the study of a defect (r²SCAN, against HSE06's band edges) predicts that the point defect Oᵢ in Si(CN₂)₂ (silicon dicarbodiimide) [#224] has a defect formation energy at mid-gap under the most favorable growth conditions of 3.46 eV and a formation energy of the interstitial with the Fermi level at midgap, referenced to the pure element of 0.29 eV.
the study of a defect (r²SCAN, against HSE06's band edges) predicts that the point defect Al_Ge in Ba₅Ge₂N₆ [#15] has a defect formation energy at mid-gap under the most favorable growth conditions of 0.69 eV and a mid-gap defect formation energy minimised over sites and allowed chemical potentials of 0.69 eV.
the study of a defect (r²SCAN, against HSE06's band edges, with one trapped carrier's self-interaction removed) gives the point defect Hᵢ in Cu₂Nb₈O₂₁ [#12] a defect formation energy at mid-gap under the most favorable growth conditions of 0.86 eV.
the study of a defect (r²SCAN, against HSE06's band edges) gives the point defect Coᵢ in Y₃Si₆N₁₁ [#100] a defect formation energy at mid-gap under the most favorable growth conditions of 1.91 eV and a formation energy of the interstitial with the Fermi level at midgap, referenced to the pure element of 1.91 eV.
the study of a defect (r²SCAN, against HSE06's band edges) gives the point defect Mgᵢ in In₄Sn₃O₁₂ [#2] a defect formation energy at mid-gap under the most favorable growth conditions of -1.64 eV and a formation energy of the interstitial with the Fermi level at midgap, referenced to the pure element of -4.82 eV.
the study of a defect (r²SCAN, against HSE06's band edges) gives the point defect Fᵢ in perovskite YGaO₃ [#62] a defect formation energy at mid-gap under the most favorable growth conditions of 3.70 eV and a formation energy of the interstitial with the Fermi level at midgap, referenced to the pure element of 0.20 eV.
the study of a defect (r²SCAN, against HSE06's band edges) predicts that the point defect Ca_Hf in ordered Hf₀.₅Zr₀.₅O₂ [#115] has a defect formation energy at mid-gap under the most favorable growth conditions of -0.38 eV.
the study of a defect (r²SCAN, against HSE06's band edges) predicts that the point defect Na_Sn in SnGe₄Te₄Se [#160] has a defect formation energy at mid-gap under the most favorable growth conditions of -0.14 eV.